* Sc2SnGeSb2Te8 (C222): PET-OMat-S (machine-learned potential) (remark: doubtful: the cell and its end members may not have kept one structure) energy of mixing from ScGeSbTe4 and ScSnSbTe4 in the I-4m2 structure -2.281 meV/atom